First-principles data

| compound | space group | system | functional | result |
|---|---|---|---|---|
| Co2 Mg3 Mn1 | P4/mmm | in the MnCo$_{2}$Tl$_{3}$ lattice | DFT-PBEsol | density of states within about 0.2 eV of the Fermi energy 1.252 states/eV per atom; near-E$_{F}$ spin polarization -66.10 %; arithmetic mean of the Voigt and Reuss shear moduli 25.05 GPa; polycrystalline Young's modulus (Hill) 56.89 GPa; elastic constant C$_{11}$ 33.93 GPa; elastic constant C$_{12}$ 19.43 GPa |
| Hf3 O1 Si1 | Cmcm | - | DFT-HSE06 | density of states within about 0.2 eV of the Fermi energy 0.200 states/eV per atom |
| Pd1 Si2 V2 | P4/mbm | (001) biaxial strain, ε = -0.75% | DFT-PBEsol | density of states within about 0.2 eV of the Fermi energy 0.837 states/eV per atom; strain energy per atom 1.414 meV/atom; average of the two in-plane principal stresses (tension taken as positive) -2.159 GPa |
| Cd1 Hf1 Ni4 | F$\bar{4}$3m | - | DFT-HSE06 | density of states within about 0.2 eV of the Fermi energy 0.509 states/eV per atom; arithmetic mean of the Voigt and Reuss shear moduli 73.12 GPa; polycrystalline Young's modulus (Hill) 192.8 GPa; elastic constant C$_{11}$ 256.5 GPa; elastic constant C$_{12}$ 137.2 GPa; elastic constant C$_{44}$ 83.78 GPa |
| MnReB8 | P2/m | - | DFT (LDA) | density of states within about 0.2 eV of the Fermi energy 0.253 states/eV per atom; near-E$_{F}$ spin polarization -7.44 %; max. atomic spin moment m$_{s}$ 0.521 Bohr magnetons |
| ScAu6Zn | P4/mmm | - | DFT-PBEsol | density of states within about 0.2 eV of the Fermi energy 0.442 states/eV per atom |
| Al2 Ir2 Mn1 Pd1 Ti2 | P$\bar{4}$m2 | (001) biaxial strain, ε = +1.6% | DFT-PBEsol | density of states within about 0.2 eV of the Fermi energy 0.359 states/eV per atom; average of the two in-plane principal stresses (tension taken as positive) 3.688 GPa |
| Ag1 Br6 Pd1 | C2/m | (001) biaxial strain, ε = +0.5% | rev-vdW-DF2 | density of states within about 0.2 eV of the Fermi energy 0.353 states/eV per atom |